{"formula": "IMg₄S₄Te₁₁Zn₁₂", "sg": "Cm, No. 8", "xc": "PBEsol", "calculated gap between the highest occupied and lowest unoccupied levels [eV]": 0.000}
{"formula": "In3AlAs2Sb2", "sg": "R3m", "xc": "HSE06", "calculated gap between the highest occupied and lowest unoccupied levels [eV]": 0.031}
{"formula": "stishovite (SiO2)", "sg": "P42/mnm", "case": "Be substituting for Si, 1 in 16", "xc": "MN15", "calculated gap between the highest occupied and lowest unoccupied levels [eV]": 0.000}
{"formula": "AuCaLaSn", "sg": "F4̄3m, No. 216", "case": "Sb_Sn, substituted fraction x = 1/8", "xc": "HSE06", "calculated gap between the highest occupied and lowest unoccupied levels [eV]": 0.000, "largest single-site spin moment (m_max) [μB]": 0.046}
{"formula": "AgAlSe₄Sn", "sg": "Imma, No. 74", "case": "Sb_Se (next to 1 Ag, 2 Al and 1 Sn), substituted fraction x = 1/16", "xc": "r²SCAN", "calculated gap between the highest occupied and lowest unoccupied levels [eV]": 0.000}
{"formula": "CuF₆Rh", "sg": "P3̄1c, No. 163", "case": "O_F, 2.78% O doping", "xc": "r2SCAN+D3(BJ)", "calculated gap between the highest occupied and lowest unoccupied levels [eV]": 0.248}
{"formula": "AuCoO2", "sg": "P63/mmc", "xc": "SG4", "calculated gap between the highest occupied and lowest unoccupied levels [eV]": 0.146}
{"formula": "delafossite CuLaO₂", "sg": "R3̄m, No. 166", "case": "Rh_Cu, substituted fraction x = 1/8", "xc": "HSE06", "calculated gap between the highest occupied and lowest unoccupied levels [eV]": 2.271, "total spin moment m_s of the cell [μB]": 2, "largest single-site spin moment (m_max) [μB]": 1.647}
{"formula": "AsIn₇P₃Sb₃", "sg": "Cm, No. 8", "case": "V_In× (site 5 of 7), 42-atom simulation cell", "xc": "PBEsol+D3(BJ)", "calculated gap between the highest occupied and lowest unoccupied levels [eV]": 0.000}
{"formula": "Al5As4Sb", "sg": "Cm", "case": "neutral Al vacancy (site 5 of 5), 50-atom cell", "xc": "PBEsol", "calculated gap between the highest occupied and lowest unoccupied levels [eV]": 0.000}
{"formula": "HgSe₂Te", "sg": "C2/m, No. 12", "case": "Hg_Te×, 36-atom simulation cell", "xc": "rVV10", "calculated gap between the highest occupied and lowest unoccupied levels [eV]": 0.144}
{"formula": "NSc₃Zn", "sg": "Imma, No. 74", "case": "V_N×, 30-atom simulation cell", "xc": "HSE06", "calculated gap between the highest occupied and lowest unoccupied levels [eV]": 0.000}
{"formula": "LiAlSi2O6", "sg": "C222", "case": "neutral Al interstitial, 40-atom cell", "xc": "DD-r2SCANH", "calculated gap between the highest occupied and lowest unoccupied levels [eV]": 3.775, "total spin moment m_s of the cell [μB]": 1, "largest single-site spin moment (m_max) [μB]": 0.061}
{"formula": "In8P7Sb", "sg": "R3m", "case": "neutral Sb-on-P antisite (site 6 of 7), 48-atom cell", "xc": "LDA", "calculated gap between the highest occupied and lowest unoccupied levels [eV]": 0.000}
{"formula": "ordered Ge₀.₈₇₅Si₀.₁₂₅", "sg": "P4̄m2, No. 115", "case": "V_Ge× (site 1 of 4), 32-atom simulation cell", "xc": "PBEsol", "calculated gap between the highest occupied and lowest unoccupied levels [eV]": 0.000}
{"formula": "As₅GaIn₆Sb₂", "sg": "Cm, No. 8", "xc": "HSE06", "calculated gap between the highest occupied and lowest unoccupied levels [eV]": 0.094}
{"formula": "Th3As4", "sg": "I-43d", "case": "Sn substituting for As, 1 in 16", "xc": "PBEsol", "calculated gap between the highest occupied and lowest unoccupied levels [eV]": 0.000}
{"formula": "trititanium aluminide", "sg": "P6₃/mmc, No. 194", "case": "Au_Ti, substituted fraction x = 1/18", "xc": "HSE06", "calculated gap between the highest occupied and lowest unoccupied levels [eV]": 0.000}
{"formula": "AgInSSe", "sg": "I2₁2₁2₁, No. 24", "case": "Tl_In, substituted fraction x = 1/8", "xc": "LDA", "calculated gap between the highest occupied and lowest unoccupied levels [eV]": 0.115}
{"formula": "Hg₄SSe₂Te", "sg": "I4̄2m, No. 121", "case": "Se_S×, 32-atom simulation cell", "xc": "r²SCAN", "calculated gap between the highest occupied and lowest unoccupied levels [eV]": 0.000}
{"formula": "zirconium pentatelluride", "sg": "Cmcm, No. 63", "case": "Sn_Zr, substituted fraction x = 1/6", "xc": "r2SCAN+D3(BJ)", "calculated gap between the highest occupied and lowest unoccupied levels [eV]": 0.000}
{"formula": "hexagonal lutetium trihydride", "xc": "r2SCAN+SOC", "calculated gap between the highest occupied and lowest unoccupied levels [eV]": 0.000}
{"formula": "B20 GeRu", "sg": "P2₁3, No. 198", "case": "Sn_Ge, 6.25% Sn doping", "xc": "r²SCAN", "calculated gap between the highest occupied and lowest unoccupied levels [eV]": 0.131}
{"formula": "ordered In₀.₆₂₅Ga₀.₃₇₅Sb", "sg": "P1, No. 1", "case": "Sn_Ga (site 3 of 3), substituted fraction x = 1/6", "xc": "LDA", "calculated gap between the highest occupied and lowest unoccupied levels [eV]": 0.000}